We ran ωB97X-D3(BJ) on gaseous CoCp(thf)⁺ (quartet, cation of: (cyclopentadienyl)(tetrahydrofuran)cobalt) and found that its shortest Co-C distance (center to ligand) is 2.114 Å, its longest Co-C distance (center to ligand) is 2.236 Å, its Co-O distance is 1.931 Å and its Cp-Co-O angle is 148 degrees. When a Si dangling bond back-bonded to three O atoms near the Si(001)/SiO2 interface, model 4 (3.3 Å into the amorphous SiO2 from interface 1, total charge +1, reaction: Si-H + H on an anion → bare Si + H2) is calculated with r2SCAN (remark: one path at one site in one model; only H's modes are counted, with one too many at the saddle; the same calculation in HSE06 missed its lab check), the zero-point correction to the forward barrier (with hydrogen) is -0.163 eV, the zero-point correction to the forward barrier (with deuterium) is -0.115 eV, the zero-point correction to the reverse barrier (with hydrogen) is -0.042 eV, the zero-point correction to the reverse barrier (with deuterium) is -0.030 eV, the zero-point correction to the reaction energy (with hydrogen) is -0.121 eV and the zero-point correction to the reaction energy (with deuterium) is -0.086 eV. When Sn migration by the vacancy mechanism in AuAl2 (Fm-3m) (on Al's site, paired with a vacancy of Al) is calculated with PBEsol on r²SCAN geometries (remark: not checked against measurements), the solute-vacancy binding energy (positive if they attract) is 0.35 eV. We ran r2SCAN on cleavage through a sheet of Co on Ru sites in the (0001) plane of Ru (P63/mmc) (7.9 Co per nm² or 1 per 2 primitive cells of the plane, neutral cell, cut between atomic planes 2.13 Å apart, with Co in the crystal before cleaving) and found that its Bader charge of Co is 0.18 e, its shortest Co-Ru distance is 2.593 Å, its magnetic moment of Co is 1.65 μB and its expansion normal to the sheet is -0.16 Å. We ran r²SCAN+rVV10 on MoCl5 on the bare Ta-terminated θ-TaN(0001) surface (coverage 1.12 per nm², reacted: split into MoCl2 (on Ta) and 3 × Cl (on Ta), 3 Mo-Cl bonds opened) (remark: this method missed its lab check; the surface is metastable, as it has a lower form) and found that its reactive adsorption energy from the gas (negative if exothermic) is -10.74 eV. We ran r²SCAN+rVV10 on a C atom (bonded to H and 2 C, and to Si of the surface; one of 2 alike) of intact adsorbed CoCp(CO)2 on pristine (010) facet of Pnma NiSi (smallest lattice constant b) (coverage 0.89 per nm²) (remark: the thin slab distorts; the surface is metastable, as it has a lower form; partly dissociated, with a bond stretched by over 18%) and found that its bond length C-H is 1.10 Å, its shortest bond length C-C is 1.55 Å, its longest bond length C-C is 1.58 Å, its bond length C-Si (to the surface) is 1.91 Å and its height above the adsorbate-free surface's top heavy atom is 1.7 Å. When the reaction In-O + HCl → In-Cl + H-O of one molecule with one In-O bond in amorphous InGaZnO4 network (at one 2.15 Å bond picked as typical, with the attacked In bonded to 5 O, and the leaving O to 1 Ga, 1 Zn and 2 In at angles of 105°, 106° and 120° to the bond) is calculated with r²SCAN+rVV10 (remark: a learned potential made the glass; other bonds change too; the molecule falls apart with no barrier), the zero-point correction to the reaction energy (from the free gas and the empty glass) is 0.18 eV. We ran PBEsol on r²SCAN geometries on Cd diffusion by exchange with a vacancy in RuSi (Pm-3m) (on Ru's site, paired with a vacancy of Ru) (remark: not checked against measurements; activation energies built on it missed their lab check) and found that its migration barrier (in all three dimensions) is 3.63 eV and its top of the highest hop in which the guest moves (above the lowest guest-vacancy pair) is 3.76 eV.